hexagonal CsScO2 in P6_3/mmc, no. 194 / r2SCAN+rVV10 / density 5.47 g/cm³ / energy above competing phases 77 meV/atom / cohesive energy 5.56 eV/atom
CaBiI in P4/nmm / optB86b-vdW / density 6.47 g/cm³ / states at Fermi level 0.19 per eV per atom